compound & space group & system & functional & calculated E$_{gap}$ [eV] \\
\hline
monoclinic Y$_{2}$ScInN$_{4}$ & C2/m & (100) in-plane biaxial strain of +2% & PW91 & 0.90 \\
BiAs$_{3}$Se$_{3}$Te$_{3}$ & - & two-dimensional structure & r2SCAN & 0.66 \\